compound; symmetry; system; method; mean atomic volume [Å^3/atom]
HfTi3N4; Cmmm; -; LDA; 9.6
NbTaP4; Cm; +3.6% uniaxial strain parallel to [100]; PBEsol; 15.9